- gaseous WOBr3: PBE0-D3(BJ) bond length between the central W atom and the ligand Br atom 2.399 Å, bond length between the central W atom and the ligand O atom 1.669 Å, IAO charge on the central W 1.27 e, Bader charge of the central W atom 2.15 e
- H2SO4-assisted hydrolysis of the Si–N bond in the silicon nitride cluster model Si(NH2)3-NH2 in aqueous solution, extra explicit H2O: 3, etchant: 1 mol/L, preassociated, mechanism: associative: ωB97M-V/SMD//B3LYP-D4 (remark: this method missed its lab check) ΔG‡ of TS4 (Si–N bond scission) measured from the separated reactants at 25 °C -76.1 kJ/mol, ΔG_PC relative to isolated reactants (T = 25 °C) -180.8 kJ/mol
- gaseous AlCl2(OH)⁻, doublet, anion of: dichloro(hydroxo)aluminium: ωB97X-D3(BJ) net Hirshfeld charge on the Al atom 0.12 e, least positive Hirshfeld charge at a single Cl center -0.39 e, maximum Cl partial atomic charge (Hirshfeld) -0.38 e, Hirshfeld charge on the OH ligand -0.36 e, Al Hirshfeld spin population 0.78, minimum Hirshfeld spin population on any Cl atom 0.07
- gaseous ZrF(NH2)⁻, doublet, anion of: amidofluorozirconium: ωB97X-D3(BJ) Zr–F separation 1.973 Å, Zr–N separation 2.069 Å, F–Zr–N angle 141 degrees
- sapphire (Al2O3), carbon-on-oxygen substitution (C_O), -1 charge state, S = 1/2, symmetry close to C2: r²SCAN on HSE06 geometries total aluminum spin population 0.10 electrons, total carbon spin population 0.74 electrons, total oxygen spin population 0.17 electrons
- clean RuAl(110) surface, surface Ru atom (bonded to 6 Al and 4 Ru, and to 2 Cl of the adsorbate; 0.2 Å above the adsorbate-free surface's top heavy atom) beside reacted MoCl5 (split into Cl4Mo (on Al and Ru) and Cl (on Al and Ru)), surface coverage 1.00 nm⁻²: RPBE ΔSCF on r²SCAN+rVV10 geometries (remark: its lab check passed, but had no case like this; other products may be lower) ΔE_B(Ru 3d5/2) relative to the substrate line 0.10 eV
- RuCp2 adsorbed on Ru(10-15) precovered with 1.8 (Cp) per nm², in-plane cell area 1.69 nm²: r²SCAN+rVV10//rev-vdW-DF2 (remark: the same calculation in rev-vdW-DF2 missed its lab check on clean surfaces; an adsorbed state may be short-lived; it binds differently on the clean surface) adsorption energy relative to that on the clean surface (positive = destabilized) 1.38 eV
- BN (space group F-43m), hydrogen interstitial (H_i), charge -1, C3v symmetry, local vibrational mode: the 2nd highest of 2, a bend or wag of H across its bond to B, 2-fold degenerate: r2SCAN meta-GGA vibrational frequency in the harmonic approximation 1925 cm-1, ω_harm (reduced displacement set for functional comparison) 1929 cm-1, harmonic wavenumber with deuterium substituted for the hydrogen atom of the defect 1413 cm-1